| Compound | Case | Functional | Remark | Result |
|---|---|---|---|---|
| Ag-for-Si substitution at the (011) twin boundary of C54-TiSi2 | areal solute density 0.88 atoms/nm², lattice parameters ordered a < b < c | PBEsol + Landauer transport | the same calculation in r2SCAN missed its lab check on pure metals' clean boundaries; may not be converged | specific resistance added to the clean boundary's 0.323 fΩ m²; specific resistance 1.11 fΩ m²; mean electron reflection probability 40.4 %; Landauer conductance per area 0.3647 ×10¹⁵ S/m² |
| C solute in an interstitial site of the asymmetric Σ17 (61.9°) (1 -5 5)/(-7 -1 1) grain boundary of bcc Mo | MLFF-screened site, rank 2 out of 64 counting from the most stable, areal solute concentration 0.71 atoms/nm² | PBEsol + Landauer transport | the same calculation in r2SCAN missed its lab check on pure metals' clean boundaries | specific resistance added to the clean boundary's -0.011 fΩ m²; specific resistance 0.887 fΩ m²; mean electron reflection probability (incident from the (1 -5 5) grain) 51.3 %; mean electron reflection probability (incident from the (-7 -1 1) grain) 53.7 %; Landauer conductance per area 0.5912 ×10¹⁵ S/m² |
| substitutional Mn on Cu sites at the θ-CuAl2 (101)[010] symmetric tilt boundary | solute coverage 1.08 atoms/nm² | r2SCAN + Landauer transport | this method missed its lab check on pure metals' clean boundaries; a lower structure of the clean boundary exists; the solute hardly binds there; the solute's site lies off the boundary plane; what a magnetic solute adds depends strongly on the functional; the functionals differ on the solute's moment; may not be converged | specific resistance added to the clean boundary's 0.090 fΩ m²; specific resistance 0.759 fΩ m²; mean electron reflection probability 42.6 %; Landauer conductance per area 0.5609 ×10¹⁵ S/m² |
| B in fcc Rh (at the Σ7 (321)[-111] STGB) | interstitial segregant, 1.23 atoms/nm² of boundary | PBEsol + Landauer transport | the same calculation in r2SCAN missed its lab check on pure metals' clean boundaries; may not be converged | specific resistance added to the clean boundary's -0.009 fΩ m²; specific resistance 0.498 fΩ m²; mean electron reflection probability 53.3 %; Landauer conductance per area 1.071 ×10¹⁵ S/m² |
| substitutional Mn on Al sites at the Σ3 (111)[1-10] STGB in CsCl-structured RuAl | solute coverage 3.24 atoms/nm² | r2SCAN + Landauer transport | this method missed its lab check on pure metals' clean boundaries; the solute hardly binds there; the solute's site lies off the boundary plane; what a magnetic solute adds depends strongly on the functional; may not be converged | specific resistance added to the clean boundary's 0.21 fΩ m²; specific resistance 1.71 fΩ m²; mean electron reflection probability 70.4 %; Landauer conductance per area 0.4113 ×10¹⁵ S/m² |
| Zn at the Σ3 (112)[1-10] symmetric tilt grain boundary in fcc Cu | substituting for Cu, 6.39 solute atoms per nm² | LAK + Landauer transport | the same calculation in r2SCAN missed its lab check on pure metals' clean boundaries; may not be converged | specific resistance added to the clean boundary's 0.060 fΩ m²; specific resistance 0.169 fΩ m²; mean electron reflection probability 16.0 %; Landauer conductance per area 0.9455 ×10¹⁵ S/m² |
| B at the Σ5 (310)[001] symmetric tilt grain boundary in fcc Ir | interstitial segregant, 4.28 atoms/nm² of boundary | LAK + Landauer transport | the same calculation in r2SCAN missed its lab check on pure metals' clean boundaries; may not be converged | specific resistance added to the clean boundary's -0.027 fΩ m²; specific resistance 0.792 fΩ m²; mean electron reflection probability 61.5 %; Landauer conductance per area 0.7760 ×10¹⁵ S/m² |
| Co at the Σ7 (21-30)[0001] symmetric tilt grain boundary in hcp Ru | substituting for Ru, 1.64 solute atoms per nm² | PBEsol + Landauer transport | the same calculation in r2SCAN missed its lab check on pure metals' clean boundaries; what a magnetic solute adds depends strongly on the functional; the functionals differ on the solute's moment; may not be converged | specific resistance added to the clean boundary's -0.008 fΩ m²; specific resistance 0.572 fΩ m²; mean electron reflection probability 45.5 %; Landauer conductance per area 0.7951 ×10¹⁵ S/m² |
| NiAl (CsCl structure) Σ3 (111)[1-10] STGB containing interstitial N | solute coverage 1.76 atoms/nm² | PBEsol + Landauer transport | the same calculation in r2SCAN missed its lab check on pure metals' clean boundaries; may not be converged | specific resistance added to the clean boundary's 0.134 fΩ m²; specific resistance 0.814 fΩ m²; mean electron reflection probability 46.9 %; Landauer conductance per area 0.5760 ×10¹⁵ S/m² |
| Zn substituting for Sc at the Σ5 (210)[001] symmetric tilt grain boundary in L12 Al3Sc | 2.68 solute atoms per nm² | PBEsol + Landauer transport | the same calculation in r2SCAN missed its lab check on pure metals' clean boundaries; may not be converged | specific resistance added to the clean boundary's 0.58 fΩ m²; specific resistance 2.06 fΩ m²; mean electron reflection probability 54.4 %; Landauer conductance per area 0.2639 ×10¹⁵ S/m² |
| Ti on the Si site at the (110) twin boundary in MnP-type NiSi | solute coverage 2.94 atoms/nm² | LAK + Landauer transport | the same calculation in r2SCAN missed its lab check on pure metals' clean boundaries; may not be converged | specific resistance added to the clean boundary's 0.58 fΩ m²; specific resistance 1.77 fΩ m²; mean electron reflection probability 51.5 %; Landauer conductance per area 0.2908 ×10¹⁵ S/m² |
| interstitial B at the (112)[1-10] symmetric tilt grain boundary in C11b MoSi2 | solute coverage 1.22 atoms/nm² | LAK + Landauer transport | the same calculation in r2SCAN missed its lab check on pure metals' clean boundaries; may not be converged; sensitive to the cell, as the crystal has few channels | specific resistance added to the clean boundary's -1.5 fΩ m²; specific resistance 14.9 fΩ m²; mean electron reflection probability 63.3 %; Landauer conductance per area 0.04261 ×10¹⁵ S/m² |